First-principles data

bare wurtzite ZnO(10-10), ordered monolayer of the thiol C6H5F9S (R-SH → RS* + H*, R = 1H,1H,2H,2H-perfluorohexyl, H* on a surface anion), 1.99 molecules per nm², 1 per cell by rev-vdW-DF2 (remark: this kind of calculation missed its lab check; such changes were mostly too negative) -> work function shift ΔΦ on coating (vacuum-level step, excluding band bending) -0.12 eV
(0001)-oriented α-Al2O3 with a bare surface, band of the Si-O stretch of O bonded to three Al and Si (mixed with the symmetric Al-O stretch of O bonded to three Al and Si; one mode per cell) at the reacting site after the step SiMe3Cl → SiMe3* + Cl*, supercell cross-section 1.4 nm² by r2SCAN+rVV10 (remark: such values missed their lab check in r2SCAN+rVV10; other bonds also changed, which the equation doesn't show; the product may have lower forms) -> harmonic vibrational wavenumber ν̃ 770 cm⁻¹, harmonic freq. (deuterated, H → D) 778 cm⁻¹
pristine (0001) facet of β-phase Si3N4, surface Si atom (bonded to 3 N, and to F of the adsorbate; 0.2 Å below the adsorbate-free surface's top heavy atom) beside the adsorbed product of the step WF5* → WF4* + F* (earlier: WF6 dissociates at its bond to F), adsorbed at an areal density of 0.67/nm² by HSE06 ΔSCF on r2SCAN+rVV10 geometries (remark: its lab check passed, but had no case like this; the surface is metastable, as it has a lower form; the product may have lower forms) -> BE(Si 2p3/2) relative to E_vac of the surface prior to adsorption (single-line experimental calibration) 106.65 eV, ΔE_B(Si 2p3/2) relative to the substrate line -0.16 eV
α-quartz SiO2(10-10) with 7.6 vicinal silanols per nm², band of the antisymmetric Si-O stretch of O bonded to two Si (one mode per cell) at the reacting site after the step O-H* + SiMe3(NMe2) → O-SiMe3* + HNMe2, 1.3 nm² cell by PBEsol (remark: such values missed their lab check in r2SCAN+rVV10; the product may have lower forms) -> harmonic vibrational wavenumber ν̃ 981 cm⁻¹